First-principles data

Formula & Space group & Case & Theory & Remark & Result \\
\hline
amorphous HfO$_{2}$ with 6.7 OH/nm² & - & reaction O-H* + MoCl5 → O-MoCl4* + HCl at a full inhibitor layer of ethanol (bound by EtOH + OH* → C2H5O* + H2O; 5.9 per nm²), 1.19 nm² cell & HSE06-D3(BJ)//r2SCAN+rVV10 & not checked against measurements; from a constrained structure, not a true saddle; one patch of a glass that a learned potential made & apparent barrier (transition state vs. separated reactants) 0.10 eV; inhibitor-induced shift in transition-state energy (inhibited minus uninhibited surface, each at its best site) 2.46 eV \\
substitutional fluorine impurity (F_O) in low-density (5.53 g cm⁻³) amorphous InGaZnO$_{4}$ & - & at an O site originally bonded to Ga at 1.90 Å, In at 2.25 Å, In at 2.25 Å, In at 2.32 Å, Fermi level at the conduction band minimum, against ½F2 and ½O2 & r2SCAN & a learned potential made the glass; not checked against measurements; one site in one model & E^f (q = +1) -1.31 eV \\
tantalum carbide & Fm$\bar{3}$m & Al$_\text{Ta}$ & PBEsol on r2SCAN geometries & not checked against measurements & Al impurity formation energy, referenced to bulk Al and bulk Ta 1.74 eV \\
dissociative electron attachment to gas-phase CF$_{3}$OCF$_{3}$ forming CF$_{3}$⁻ and CF$_{3}$O & - & parent molecule: bis(trifluoromethyl) ether & PBE0-D3(BJ)//ωB97X-D3(BJ) & not checked against measurements & thermochemical onset at 0 K 2.81 eV \\
monoclinic HfO2(010) between Mo(110) electrodes & - & Mo atom (bonded to 2 O at 2.18 to 2.24 Å and 8 Mo at 2.64 to 3.22 Å; in the electrode's outer plane) in a stack & LAK ΔSCF on r2SCAN geometries & atoms' shifts narrowly missed their lab check; one small model of the interface & Mo 3d5/2 core-electron binding energy (CEBE) from the Fermi level, with one-line calibration to experiment 228.29 eV; Mo 3d CLS vs. mean BE inside the electrode 0.11 eV \\
SiBr$_{4}$ on Si-terminated tetragonal MoSi$_{2}$(112) & - & - & RPBE//rev-vdW-DF2 & the same calculation in rev-vdW-DF2 missed its lab check & ΔE$_{ads}$ (negative for stable adsorption) 0.26 eV; E$_{f}$ [HBr(g)/SiH$_{4}$(g)/H$_{2}$(g) reference] -2.37 eV \\
Al3Nb & I4/mmm & D022 structure & PBEsol + defect scattering theory & not checked against measurements; only the initial slope, as a whole at.% may add far less; may not be converged with the cell's size & off-stoichiometry residual resistivity coefficient per at.% Nb excess, for Nb atoms occupying 2b Al sites at low defect concentration 144 μΩ cm \\
amorphous In-Ga-O with In:Ga = 2:1 & - & Ga atom (neighbours O at 1.83, 1.85, 1.88 and 1.88 Å; nearest metal Ga at 2.87 Å; 2.8 Å from the defect) at interstitial H (charge +1; as a hydroxyl; nearest metals Ga at 2.4 Å, In at 2.7 Å, Ga at 2.8 Å, Ga at 3.0 Å and In at 3.2 Å) & HSE06 ΔSCF on r2SCAN geometries & not checked against measurements; a learned potential made the glass; without the cell's charged background, about 0.2 eV higher per unit of positive charge & Ga 2p core-level binding energy shift relative to the Ga average in the defect-free film 0.13 eV \\
an O vacancy near the interface of Si4O5N2 on Si(001) & - & 4.7 Å into the amorphous Si4O5N2 from interface 1, at a site bonded to 2 Si, Fermi level at the VBM of Si, against O2 molecules & r2SCAN & one site in one model; not checked against measurements & defect formation energy E$_{f}$ for q = 0 6.40 eV \\
reaction Ni(dmap)* → Ni(CH3N(CH3)CH2C(CH3)O)* + H* on Ni(111) & - & dmap: 1-dimethylamino-2-propoxide & RPBE//rev-vdW-DF2 & this method puts whole depositions too far uphill & reaction energy relative to isolated adsorbed species, without coadsorbate interactions 0.05 eV \\
adatom-bearing Cu(111) & - & added Cu atom (originally bonded to 3 Cu) carrying 2 Cl and 1 py (py = pyridine), 1.37 nm² cell & r2SCAN+rVV10 & a state may be metastable & Bader net atomic charge (NAC) of Cu 0.56 e; overall QTAIM (Bader) charge of the ligands -1.11 e; outward displacement of the Cu atom 0.15 Å; shortest bond distance from the Cu atom to the surface 2.48 Å; N$_{b}$(Cu–surface), remaining 3 \\
amorphous phase of In-Ga-Zn-O with 2:1:1 cation stoichiometry & - & O atom (bonded to 3 In; 3.32 Å from the defect) at an O vacancy holding one H (charge +1; as H on metal; the missing O was bonded to 2 In and 2 Zn; nearest metals Zn at 2.0 Å, In at 2.2 Å, In at 2.2 Å, Zn at 2.5 Å and Zn at 3.5 Å) & HSE06 on r2SCAN geometries & such values missed their lab check; a learned potential made the glass & NQCC C_Q for ¹⁷O 4.54 MHz \\
HZO & P$\bar{1}$ & F$_\text{i}$, an ordered alloy & DD-RSH-CAM & - & shortest F–Zr separation, defect charge -1 2.16 Å \\
NiCl$_{2}$ surface with (10$\bar{1}$4) orientation & - & reaction Ni* + 2 Cl* + PMe3(g) → Ni vacancy + NiCl2(PMe3)(g) at a top Ni atom (originally bonded to 5 Cl), 1.44 nm² cell & r2SCAN+rVV10 & not checked against measurements; a structure isn't fully relaxed; another spin state is close in energy & overall reaction energy per atom removed 1.70 eV \\
aqueous cleavage of the Si-N bond of SiH2(NH2)-NHSiH3 (a cluster model of hydrogen-rich nitride or polysilazane) by F⁻ & - & 3 further explicit waters, etchant at 1 mol/L, associative path & ωB97M-V/C-PCM//B3LYP-D4 & this method missed its lab check; ωB97M-V's Si-N barriers are far below those from measured etch rates & Gibbs free energy barrier at 25 °C (largest rise from the reactants or any preceding minimum) 66.2 kJ/mol; log₁₀(k$_{TST}$/s⁻¹) per bond (25 °C, [etchant] = 1 M) 1.2 \\
regular indium-oxygen bond near the interface of amorphous Al$_{2}$O$_{3}$ on amorphous InGaZn$_{4}$O$_{7}$ & - & 2.0 Å into the amorphous InGaZn4O7 from interface 2, total charge 0, reaction: In-O + H2 → In-H + H-O & HSE06 & one path at one site in one model; not checked against measurements & barrier for the forward reaction 0.67 eV; activation energy for the reverse reaction, E$_{a}$,r 0.64 eV; energy of the final state relative to the initial state 0.03 eV \\